HfSeTe, sheet | HSE06 hybrid DFT | computed smallest direct gap 1.414 eV
monoclinic Mo3CrO12 [Pm], under uniaxial strain of -0.5% in the [010] direction | rVV10 | longest distance from O to its first shell of neighbours 1.941 Å | mean transverse strain 0.266 %
hexagonal SnGe3 [P-6m2] | MACE-MPA-0 (machine-learned potential) | volume 26.2 Å³ per atom
MoTiWS6, two-dimensional (2D) nanosheet, in-plane uniaxial ε = +1%, ⊥ shortest lattice translation, other dimensions kept constant | DFT (PBE) | energy relative to the unstrained cell 1.002 meV/atom | uniaxial stress, positive in tension 1.129 N/m
Sr2NiCoO6 [P4/mmm] | DFT (PBE) | volume 11.4 Å³ per atom
trigonal Al2GaInN4 [P3m1], +1% equibiaxial strain in (0001) | PBE+D3 | computed band gap 1.19 eV
orthorhombic GaSc7N8 [Cmmm] | PET-OMAD-S (machine-learned potential) | volume 10.9 Å³ per atom
trigonal Al2GaYN4 [P3m1] | DFT (PBE) | lowest optical phonon at the zone centre (negative if imaginary) 68.41 cm⁻¹ | mean electronic relative permittivity 5.955 | long-wavelength refractive index (mean over directions) 2.440
rhombohedral MnNb [R-3m] | DFT (PBE) | lattice constant a 2.987 Å | lattice constant c 11.58 Å | density 8.231 g/cm³ | mean distance to the nearest neighbour 2.588 Å
rhombohedral InCdYO4 [R3m] | SevenNet-0 (machine-learned potential) (remark: without LO-TO splitting) | highest zone-center phonon frequency 588 cm⁻¹
KTaS3 [Pm-3m] | DFT (PBEsol) | density of states within about 0.2 eV of the Fermi level 0.355 states/eV per atom
trigonal Ge5Si3 [P3m1], under uniaxial strain of +0.8% in the [1-100] direction | Tersoff (force field) | energy relative to the unstrained cell 0.623 meV/atom | uniaxial stress, positive in tension 1.154 GPa